First-principles data

DFT (PBEsol) gives a slab model of the (11$\bar{2}$0) surface of TiTaZnC (film thickness ~9 Å, plane indexed on the ordered lattice, Hf replacing the outermost Ti atoms) a DOS near E$_{F}$ (about ±0.2 eV) of 0.572 states/eV per atom.